Simulation summary

1. ErNiSn(201) in Pnma, spin-paired calculation: r²SCAN work function 3.7 eV
2. Heusler Co2FeGe in Fm-3m, (211) surface: r²SCAN+rVV10 work function 4.4 eV